When tetrakis(dimethylamido)hafnium adsorbed on bare Ta(110) surface (slab cell with a surface area of 1.23 nm²) is calculated with r2SCAN+rVV10, the shortest distance from the molecule's Hf to the surface's Ta is 3.02 Å, the shortest distance from the molecule's N to the surface's Ta is 2.27 Å, the elongation of the molecule's most stretched Hf-N bond on adsorption is 7 % and the net Bader charge of the adsorbed molecule is -0.62 e.